Computed values

triclinic La2B4O8BrCl (#1) was studied in GGA-PBEsol, where its energy of mixing from LaB2O4Cl and LaB2O4Br in the P-1 structure equals 1.445 meV/atom.